Calculations on the (11-20) surface plane of RuRh in R-3m (6.7 Å slab) with revPBE (remark: doubtful: it includes the strain energy of another functional's geometry) yield a surface energy of 2.45 J/m2.